{"compound": "ordered NaBr0.75Cl0.25", "space_group": "Pm-3m", "method": "r²SCAN", "alloy formation enthalpy from the Fm-3m parent compounds NaBr and NaCl [meV per atom]": 8.687}
{"compound": "ordered NaBr0.5Cl0.5", "space_group": "P4/mmm", "method": "RPA@r2SCAN", "alloy formation enthalpy from the Fm-3m parent compounds NaBr and NaCl [meV per atom]": 11.33}